Calculated properties

harmonic transition-state theory on r2SCAN+rVV10//rev-vdW-DF2 run on reaction CH3* → CH2* + H* on Si-terminated tetragonal MoSi2(112) precovered with 6.5 CH3 per nm², cell cross-section 1.24 nm^2 (remark: the same calculation in rev-vdW-DF2 missed its lab check on clean surfaces' barriers; the surface itself rearranges; the layer rearranges into a higher form than its reference, and a lower one may exist; the layer has a lower arrangement that the search missed; may include a further rebuilding of the surface) finished: log10 of the rate constant of the forward reaction in s⁻¹ at 200 °C = 10.5, log10 of the rate constant of the forward reaction in s⁻¹ at 300 °C = 10.8, log10 of the rate constant of the forward reaction in s⁻¹ at 400 °C = 11.1